DFT results

IrCu3 [Pnma, #62], (010) facet, slab: large by the study of adsorption in BEEF-vdW (on RPBE's structures) -> σ(E_ads) of H2O from the BEEF-vdW ensemble 0.18 eV, σ(E_ads) of NH3 from the BEEF-vdW ensemble 0.20 eV, BEEF-vdW ensemble uncertainty in the adsorption energy difference between H2O and NH3 0.05 eV